DFT results

Formula & Symmetry & System & Method & Remark & Result & observed \\
\hline
Mn2FeGaC & P4/mmm & neutral Fe-on-Ga antisite, 30-atom cell & EV93 & - & density of electronic states g(E) within roughly 0.4 eV on either side of the Fermi level 0.774 states/eV per atom; spin polarisation near the Fermi level -17.54 %; net spin magnetisation per cell 48.18 μ_B; largest on-site spin moment 3.016 μ_B & - \\
L12 TaCo3 & - & Ta-site W, 25% W substitution & DFT-r2SCAN & - & lattice parameter a 3.589 Å; average distance from the dopant site to its 12 nearest neighbors 2.517 Å; relative change in volume per atom -0.914 % & - \\
rhombohedral CoAgCu5 (11-20) & R3m, #160 & film 5.2 angstroms in thickness & EAM (force field) & - & surface energy per unit area 1.57 J/m^2 & - \\
orthorhombic CaPtAl4 & Cmcm, #63 & - & PET-OMAD-S (machine-learned potential) & - & B_0 78 GPa & - \\
monoclinic MgMnF4 (010) & C2/c, #15 & film 10.8 angstroms in thickness & DFT-r2SCAN & - & surface energy per unit area 0.46 J/m^2 & - \\
InGaZnO4 & Cmcm & Sn substituting for In, 1 in 4 & r²SCAN-L & - & calculated largest spacing between adjacent energy levels near the Fermi level 0.902 eV; calculated energy gap between occupied and unoccupied states 0.000 eV & undoped InGaZnO4 (R-3m): band gap = 3.5 eV (single crystal) \\
tetragonal Ca5RhPd4 (110) & P4/mmm, #123 & film 5.0 angstroms in thickness & DFT-HSE06 & - & calculated bandgap 0.00 eV & - \\
high-temperature Ru2Ge3 & - & Ge-site Mo (5-fold site), 8.33% Mo substitution & DFT-PBEsol & doubtful: the moment doesn't fit the electron count, so bands are partly filled on this k-mesh & net spin magnetisation per cell 1.75 μ_B; largest on-site spin moment 0.713 μ_B & - \\
hexagonal In2PAs & P-6m2, #187 & - & PET-MAD-S 1.6 (machine-learned potential) & - & elastic modulus C44 5.98 GPa; isotropic Poisson ratio (VRH) 0.404; longitudinal sound velocity v_l (polycrystalline) 3.787 km/s; v_t (polycrystal) 1.517 km/s; Debye temperature derived from elastic moduli 182.1 K & - \\
hexagonal Y6Ni2LiCu3Al6 & P-6, #174 & - & optPBE-vdW & doubtful: it includes the strain energy of another functional's geometry & excess enthalpy over a mechanical mixture of P-62m Y3NiCu2Al3 and P-62m Y3NiLi2Al3 2.665 meV atom⁻¹ & - \\
trigonal Pb3Hf2SnO9 & P3m1, #156 & Pb-site Au (site 3 of 3), site fraction 1/9 & WC & - & net spin magnetisation per cell 1 μ_B; largest on-site spin moment 0.440 μ_B & - \\
tetragonal Ti2Ag5 & I4/mmm, #139 & - & EAM (force field) & - & lowest optical-branch frequency at the BZ center (negative for an imaginary mode) 50.47 cm⁻¹ & - \\
tetragonal Sr3Sn4Sb & I4/mcm, #140 & Sr-site Ba (11-fold site), site fraction 1/12 & DFT-HSE06 & - & density of electronic states g(E) within roughly 0.4 eV on either side of the Fermi level 0.424 states/eV per atom & - \\
HgZn7S8 & Cm & neutral S vacancy (site 1 of 8), 32-atom cell, from the pure elements & MACE-MPA-0 (machine-learned potential) & - & formation energy 3.82 eV & - \\
tetragonal rubidium tellurate (Rb2TeO4) & I4/mmm, #139 & O-site N (next to 2 Te), site fraction 1/20 & r²SCAN+rVV10 & - & net spin magnetisation per cell 1 μ_B; largest on-site spin moment 0.706 μ_B & - \\
monoclinic BaLa2SnO6 (001) & P21/c, #14 & film 4.4 angstroms in thickness & HISS & - & IP 4.60 eV & - \\